First-principles data

At the DFT (PBEsol) level, Ag2HgGeSe3Te (Cm) (remark: without LO-TO splitting) shows a highest Γ-point phonon frequency of 255 cm-1.